DFT results

According to r2SCAN+rVV10, C16H11NO3 (space group P-1) has an effective mass of holes at 13° to the a-axis of 8.4 m_0 and a hole effective mass at 18° from the b axis of 18 m_0.